monoclinic Sr₃V₃Mo₄S₁₄F₃ (Pm), spin polarisation off by r2SCAN -> theoretical density 4.12 g cm⁻³, atomization energy per atom 4.84 eV atom⁻¹
trigonal TiMoTeSeS₂ (P3̄m1) by rev-vdW-DF2 -> total magnetic moment per atom 0.00 μB per atom
PtPS (Pbcn) by r2SCAN -> mean atomic volume 19.3 Å^3/atom
rhombohedral Gd₇Mo₇O₃₀ (R3̄) by r2SCAN+U -> theoretical band gap 1.10 eV